Simulation summary

Compound  System  Theory  Remark  a_iso(¹¹⁹Sn) [MHz]  A_dip(¹¹⁹Sn) (A∥ = A_iso + 2A_dip) [MHz]
rutile SnO2  substitutional cobalt impurity at the tin site (Co_Sn), charge 0, spin 1/2, about D2h symmetry, nucleus: Sn with 6 O at 2.06 to 2.09 Å, 3.68 Å from the atom with the most spin, mean of 4 alike  HSE06  the isotropic part lacks core polarization  -47.5  -0.27